DFT results

PBE0-D4//rev-vdW-DF2 predicts that solid Er(bipy)(C8H4F3O3)3 (C8H4F3O3 has SMILES O=C(C=C([O-])C(F)(F)F)c1ccco1) (disordered molecular crystal modeled as ordered, space group P21/c, 4 formula units in the primitive cell) (remark: the same calculation in rev-vdW-DF2 missed its lab check on differences between like compounds) has a static sublimation energy without vibrational contributions of 221.3 kJ/mol, a sublimation enthalpy at 298 K from the static energy with a −2RT correction of 216.3 kJ/mol and a D4 contribution to ΔE<sub>sub</sub> (static) of 221.6 kJ/mol. r²SCAN+rVV10//rev-vdW-DF2 predicts that solid Ti(iPr-amd)(C5Me5)(Et) (molecular solid, space group: P21/c, formula units per primitive cell: 8) (remark: the same calculation in rev-vdW-DF2 missed its lab check on differences between like compounds) has a static sublimation energy without vibrational contributions of 128.5 kJ/mol and a sublimation enthalpy at 298 K from the static energy with a −2RT correction of 123.5 kJ/mol. r²SCAN-D4//rev-vdW-DF2 predicts that solid Zr(C16H29Si)(C7H7) (C16H29Si has SMILES Cc1c(C(C)C)c(C(C)C)c(C)[c-]1[Si](C)(C)C, C7H7 has SMILES C1=CC=C[CH-]C=C1) (molecular crystal, space group Cmce, 4 formula units per primitive cell) (remark: the same calculation in rev-vdW-DF2 missed its lab check on differences between like compounds) has a static sublimation energy without vibrational contributions of 121.1 kJ/mol, a sublimation enthalpy at 298 K from the static energy with a −2RT correction of 116.2 kJ/mol and a D4 contribution to ΔE<sub>sub</sub> (static) of 85.2 kJ/mol. rev-vdW-DF2 predicts that solid Cr(C10H15N)(CO)3 (C10H15N has SMILES CC(c1ccccc1)N(C)C) (molecular crystal, space group P212121, 4 formula units per primitive cell) (remark: this method missed its lab check on differences between like compounds; this functional's sublimation energies depend on the pseudopotentials) has a static sublimation energy without vibrational contributions of 116.4 kJ/mol, a latent heat of sublimation at 298 K of 110.8 kJ/mol, a negative of the intermolecular lattice energy of 120.9 kJ/mol and a molecular relaxation energy (gas-phase minimum minus isolated molecule at its crystal geometry) of -4.5 kJ/mol. PBE0-D4//rev-vdW-DF2 gives solid Li4Na4(OtBu)8 (molecular crystal, space group P21, 4 formula units per primitive cell) (remark: the same calculation in rev-vdW-DF2 missed its lab check on differences between like compounds) a static sublimation energy without vibrational contributions of 123.1 kJ/mol, a sublimation enthalpy at 298 K from the static energy with a −2RT correction of 118.2 kJ/mol and a D4 contribution to ΔE<sub>sub</sub> (static) of 153.5 kJ/mol. r²SCAN+rVV10//rev-vdW-DF2 gives the sublimation Os2(C5H4Me)2(CO)4(s) → Os2(C5H4Me)2(CO)4(g) (molecular crystal, space group P21/c, Z = 2 in the primitive cell, hypothetical structure based on the Ru analogue) (remark: the same calculation in rev-vdW-DF2 missed its lab check on differences between like compounds) a static sublimation energy without vibrational contributions of 152.6 kJ/mol and a latent heat of sublimation at 298 K of 147.6 kJ/mol. r²SCAN-D4//rev-vdW-DF2 predicts that solid Co2(C11H28Si4)(CO)6 (C11H28Si4 has SMILES C#C[Si]([Si](C)(C)C)([Si](C)(C)C)[Si](C)(C)C) (Pbca molecular crystal, 8 f.u. per primitive cell) (remark: the same calculation in rev-vdW-DF2 missed its lab check on differences between like compounds) has a static sublimation energy without vibrational contributions of 112.8 kJ/mol, a sublimation enthalpy at 298 K from the static energy with a −2RT correction of 107.8 kJ/mol and a D4 contribution to ΔE<sub>sub</sub> (static) of 82.6 kJ/mol. rev-vdW-DF2 gives Fe(C<sub>11</sub>H<sub>18</sub>NS)(C<sub>5</sub>H<sub>5</sub>) in the solid state (disordered molecular crystal modeled as ordered, space group P21/c, 4 formula units in the primitive cell) (remark: this method missed its lab check on differences between like compounds; this functional's sublimation energies depend on the pseudopotentials) a static sublimation energy without vibrational contributions of 120.0 kJ/mol, a sublimation enthalpy at 298 K from the static energy with a −2RT correction of 115.0 kJ/mol, a negative of the intermolecular lattice energy of 124.3 kJ/mol and a molecular relaxation energy (gas-phase minimum minus isolated molecule at its crystal geometry) of -4.3 kJ/mol. r²SCAN+rVV10//rev-vdW-DF2 predicts that solid Mn(C11H12N)(CO)3 (molecular crystal, space group P-1, 2 formula units per primitive cell) (remark: the same calculation in rev-vdW-DF2 missed its lab check on differences between like compounds) has a static sublimation energy without vibrational contributions of 123.3 kJ/mol and a latent heat of sublimation at 298 K of 118.2 kJ/mol. r²SCAN+rVV10//rev-vdW-DF2 predicts that solid Fe(C5H4Cl)2 (C5H4Cl has SMILES Clc1cc[cH-]c1) (molecular crystal, space group C2/c, 2 formula units per primitive cell) (remark: the same calculation in rev-vdW-DF2 missed its lab check on differences between like compounds) has a static sublimation energy without vibrational contributions of 105.2 kJ/mol and a latent heat of sublimation at 298 K of 99.7 kJ/mol. PBE0-D4//rev-vdW-DF2 predicts that solid Cd(C6H10NS2)2(py) (C6H10NS2 has SMILES S=C([S-])N1CCCCC1) (molecular solid, space group: P21/c, formula units per primitive cell: 4) (remark: the same calculation in rev-vdW-DF2 missed its lab check on differences between like compounds) has a static sublimation energy without vibrational contributions of 187.8 kJ/mol, a sublimation enthalpy at 298 K from the static energy with a −2RT correction of 182.8 kJ/mol and a D4 contribution to ΔE<sub>sub</sub> (static) of 190.6 kJ/mol. PBE0-D4//rev-vdW-DF2 predicts that the sublimation La2(C5H4Me)4(OiPr)2(s) → La2(C5H4Me)4(OiPr)2(g) (molecular crystal, space group P21/c, Z = 2 in the primitive cell, hypothetical structure based on the Y analogue) (remark: the same calculation in rev-vdW-DF2 missed its lab check on differences between like compounds) has a static sublimation energy without vibrational contributions of 151.9 kJ/mol, a sublimation enthalpy at 298 K from the static energy with a −2RT correction of 146.9 kJ/mol and a D4 contribution to ΔE<sub>sub</sub> (static) of 151.5 kJ/mol. rev-vdW-DF2 gives solid AlBi(tBu)3(Et)3 (molecular crystal, space group P21/c, 4 formula units per primitive cell) (remark: this method missed its lab check on differences between like compounds; this functional's sublimation energies depend on the pseudopotentials) a static sublimation energy without vibrational contributions of 125.0 kJ/mol, a sublimation enthalpy at 298 K from the static energy with a −2RT correction of 120.1 kJ/mol, a negative of the intermolecular lattice energy of 127.4 kJ/mol and a molecular relaxation energy (gas-phase minimum minus isolated molecule at its crystal geometry) of -2.4 kJ/mol. r²SCAN-D4//rev-vdW-DF2 predicts that solid Al(C8H7F3NO2)3 (C8H7F3NO2 has SMILES Cc1nc(C=C([O-])C(F)(F)F)oc1C) (molecular crystal, space group Pbca, 8 formula units per primitive cell) (remark: the same calculation in rev-vdW-DF2 missed its lab check on differences between like compounds) has a static sublimation energy without vibrational contributions of 148.3 kJ/mol, a sublimation enthalpy at 298 K from the static energy with a −2RT correction of 143.4 kJ/mol and a D4 contribution to ΔE<sub>sub</sub> (static) of 93.8 kJ/mol. rev-vdW-DF2 gives the sublimation 1/2 Sr2(iPr-guan)4(s) → SrC18H40N6(g) (molecular solid, space group: P-1, formula units per primitive cell: 2) (remark: this method missed its lab check on differences between like compounds; this functional's sublimation energies depend on the pseudopotentials) a static sublimation energy without vibrational contributions of 205.4 kJ/mol and a sublimation enthalpy at 298 K from the static energy with a −2RT correction of 200.4 kJ/mol. r²SCAN-D4//rev-vdW-DF2 gives the sublimation Al3(C5Me5)3H6(s) → Al3(C5Me5)3H6(g) (molecular crystal, space group Pna2₁ (C₂ᵥ⁹, No. 33), Z = 4) (remark: the same calculation in rev-vdW-DF2 missed its lab check on differences between like compounds) a static sublimation energy without vibrational contributions of 149.8 kJ/mol, a sublimation enthalpy at 298 K from the static energy with a −2RT correction of 144.8 kJ/mol and a D4 contribution to ΔE<sub>sub</sub> (static) of 106.6 kJ/mol. r²SCAN-D4//rev-vdW-DF2 predicts that solid Ti(C5H4tBu)(C5H7N2)Cl2 (C5H7N2 has SMILES Cc1cc(C)[n-]n1) (molecular solid, space group: P-1, formula units per primitive cell: 2) (remark: the same calculation in rev-vdW-DF2 missed its lab check on differences between like compounds) has a static sublimation energy without vibrational contributions of 115.4 kJ/mol, a latent heat of sublimation at 298 K of 110.1 kJ/mol and a D4 contribution to ΔE<sub>sub</sub> (static) of 68.6 kJ/mol. PBE0-D4//rev-vdW-DF2 predicts that solid Eu(diglyme)(hfac)3 (molecular crystal, space group P21/c, 4 formula units per primitive cell, an ordered model of a disordered crystal) (remark: the same calculation in rev-vdW-DF2 missed its lab check on differences between like compounds) has a static sublimation energy without vibrational contributions of 123.2 kJ/mol, a sublimation enthalpy at 298 K from the static energy with a −2RT correction of 118.3 kJ/mol and a D4 contribution to ΔE<sub>sub</sub> (static) of 139.5 kJ/mol. rev-vdW-DF2 predicts that solid V(C12H18N)2 (C12H18N has SMILES c1c[cH-]c(CCN2CCCCC2)c1) (molecular crystal, space group P21/c, 2 formula units per primitive cell) (remark: this method missed its lab check on differences between like compounds; this functional's sublimation energies depend on the pseudopotentials) has a static sublimation energy without vibrational contributions of 159.3 kJ/mol, a sublimation enthalpy at 298 K from the static energy with a −2RT correction of 154.4 kJ/mol, a negative of the intermolecular lattice energy of 184.1 kJ/mol and a molecular relaxation energy (gas-phase minimum minus isolated molecule at its crystal geometry) of -24.8 kJ/mol. PBE0-D4//rev-vdW-DF2 predicts that solid Fe2(C4H8Se2)(CO)6 (C4H8Se2 has SMILES CC(C[Se-])C[Se-]) (Pnma molecular crystal, 4 f.u. per primitive cell) (remark: the same calculation in rev-vdW-DF2 missed its lab check on differences between like compounds) has a static sublimation energy without vibrational contributions of 103.8 kJ/mol, a latent heat of sublimation at 298 K of 99.3 kJ/mol and a D4 contribution to ΔE<sub>sub</sub> (static) of 114.7 kJ/mol. PBE0-D4//rev-vdW-DF2 gives solid Ga(C4H10NO)(tBu)2 (C4H10NO has SMILES CNCCC[O-]) (molecular crystal, space group Pbcn, 8 formula units per primitive cell) (remark: the same calculation in rev-vdW-DF2 missed its lab check on differences between like compounds) a static sublimation energy without vibrational contributions of 108.1 kJ/mol, a sublimation enthalpy at 298 K from the static energy with a −2RT correction of 103.1 kJ/mol and a D4 contribution to ΔE<sub>sub</sub> (static) of 94.1 kJ/mol. r²SCAN+rVV10//rev-vdW-DF2 gives solid Mn(C7H11)(PMe3)(CO)2 (C7H11 has SMILES C=C(C)[CH-]C(=C)C) (Pnma molecular crystal, 4 f.u. per primitive cell) (remark: the same calculation in rev-vdW-DF2 missed its lab check on differences between like compounds) a static sublimation energy without vibrational contributions of 118.2 kJ/mol and a latent heat of sublimation at 298 K of 112.1 kJ/mol. PBE0-D4//rev-vdW-DF2 gives solid C14H29BN2 (SMILES C#CB(N(C(C)C)C(C)C)N(C(C)C)C(C)C) (Pbca molecular crystal, 8 f.u. per primitive cell) (remark: the same calculation in rev-vdW-DF2 missed its lab check on differences between like compounds) a static sublimation energy without vibrational contributions of 83.1 kJ/mol, a sublimation enthalpy at 298 K from the static energy with a −2RT correction of 78.1 kJ/mol and a D4 contribution to ΔE<sub>sub</sub> (static) of 96.4 kJ/mol. PBE0-D4//rev-vdW-DF2 gives solid Co(hfac)2(H2O)2 (molecular solid, space group: C2/c, formula units per primitive cell: 2) (remark: the same calculation in rev-vdW-DF2 missed its lab check on differences between like compounds; the crystal has an imaginary mode) a static sublimation energy without vibrational contributions of 160.8 kJ/mol, a latent heat of sublimation at 298 K of 154.6 kJ/mol and a D4 contribution to ΔE<sub>sub</sub> (static) of 108.1 kJ/mol. r²SCAN-D4//rev-vdW-DF2 predicts that solid Pd(C8H12NO4)2 (C8H12NO4 has SMILES CCC(=N)C(C(=O)OC)=C([O-])OC) (molecular solid, space group: P21/c, formula units per primitive cell: 4) (remark: the same calculation in rev-vdW-DF2 missed its lab check on differences between like compounds) has a static sublimation energy without vibrational contributions of 194.1 kJ/mol, a sublimation enthalpy at 298 K from the static energy with a −2RT correction of 189.2 kJ/mol and a D4 contribution to ΔE<sub>sub</sub> (static) of 98.5 kJ/mol. r²SCAN-D4//rev-vdW-DF2 gives solid La(C12H24N3)3 (C12H24N3 has SMILES CC(C)N=C([N-]C(C)C)N1CCCCC1) (molecular crystal, space group P-1, Z = 2 in the primitive cell, hypothetical structure based on the Ce analogue) (remark: the same calculation in rev-vdW-DF2 missed its lab check on differences between like compounds) a static sublimation energy without vibrational contributions of 162.4 kJ/mol, a sublimation enthalpy at 298 K from the static energy with a −2RT correction of 157.5 kJ/mol and a D4 contribution to ΔE<sub>sub</sub> (static) of 123.3 kJ/mol. PBE0-D4//rev-vdW-DF2 gives the sublimation 1/2 Ti2(hmds)2(C3H9NSi)2(NMe2)2(s) → TiC11H33N3Si3(g) (C3H9NSi has SMILES C[Si](C)(C)[N-2]) (molecular crystal, space group C2/c, 2 formula units per primitive cell) (remark: the same calculation in rev-vdW-DF2 missed its lab check on differences between like compounds) a static sublimation energy without vibrational contributions of 242.0 kJ/mol and a sublimation enthalpy at 298 K from the static energy with a −2RT correction of 237.0 kJ/mol. rev-vdW-DF2 gives solid Re(C8H7)(CO)3 (C8H7 has SMILES C1=Cc2ccc[c-]2C1) (molecular solid, space group: P-1, formula units per primitive cell: 2) (remark: this method missed its lab check on differences between like compounds; this functional's sublimation energies depend on the pseudopotentials) a static sublimation energy without vibrational contributions of 104.6 kJ/mol, a latent heat of sublimation at 298 K of 99.0 kJ/mol, a negative of the intermolecular lattice energy of 107.3 kJ/mol and a molecular relaxation energy (gas-phase minimum minus isolated molecule at its crystal geometry) of -2.7 kJ/mol. r²SCAN+rVV10//rev-vdW-DF2 predicts that solid In(C13H25N2)(C4H9)2 (C13H25N2 has SMILES CC(=CC(C)=NC(C)(C)C)[N-]C(C)(C)C, C4H9 has SMILES [CH2-]C(C)C) (molecular crystal, space group P21/c, Z = 4 in the primitive cell, hypothetical structure based on the Al analogue) (remark: the same calculation in rev-vdW-DF2 missed its lab check on differences between like compounds) has a static sublimation energy without vibrational contributions of 139.4 kJ/mol and a sublimation enthalpy at 298 K from the static energy with a −2RT correction of 134.5 kJ/mol. r²SCAN+rVV10//rev-vdW-DF2 predicts that solid Ru(C10H18N2P)(C5Me5) (C10H18N2P has SMILES CC(C)(C)c1n[n-]c(C(C)(C)C)p1) (molecular solid, space group: C2/c, formula units per primitive cell: 4) (remark: the same calculation in rev-vdW-DF2 missed its lab check on differences between like compounds) has a static sublimation energy without vibrational contributions of 129.5 kJ/mol and a sublimation enthalpy at 298 K from the static energy with a −2RT correction of 124.5 kJ/mol. PBE0-D4//rev-vdW-DF2 predicts that the sublimation Fe2(StBu)2(NO)4(s) → Fe2(StBu)2(NO)4(g) (molecular crystal, space group C2/m, 1 formula unit per primitive cell) (remark: the same calculation in rev-vdW-DF2 missed its lab check on differences between like compounds) has a static sublimation energy without vibrational contributions of 109.8 kJ/mol, a latent heat of sublimation at 298 K of 104.2 kJ/mol and a D4 contribution to ΔE<sub>sub</sub> (static) of 125.4 kJ/mol. rev-vdW-DF2 gives solid Fe(C13H19)2 (C13H19 has SMILES C=C(C)[CH-]C1=CCC2CC1C2(C)C) (crystal type: molecular, space group: P21, formula units per primitive cell: 2) (remark: this method missed its lab check on differences between like compounds; this functional's sublimation energies depend on the pseudopotentials) a static sublimation energy without vibrational contributions of 131.7 kJ/mol, a sublimation enthalpy at 298 K from the static energy with a −2RT correction of 126.8 kJ/mol, a negative of the intermolecular lattice energy of 135.9 kJ/mol and a molecular relaxation energy (gas-phase minimum minus isolated molecule at its crystal geometry) of -4.2 kJ/mol.